Computed values

r²SCAN+rVV10 gives the ligand transfer F* + Si(CH3)4 → CH3* + SiF(CH3)3, which hands CH3 to a top Ga atom (originally bonded to 3 F and 2 O) on fluorinated β-Ga2O3(010), with 11.6 F per nm² (1.37 nm² cell) (remark: the surface is metastable, as it has a lower form) a C-Ga separation at the saddle point (bond formed in the reaction) of 1.97 Å, a Si-F separation at the saddle point (bond formed in the reaction) of 2.18 Å, a silicon-carbon distance in the transition-state geometry, for the bond that breaks of 2.52 Å, a fluorine-gallium distance in the transition-state geometry, for the bond that breaks of 1.83 Å and a ν_imag of the transition state (lower bound) of 119 cm^-1.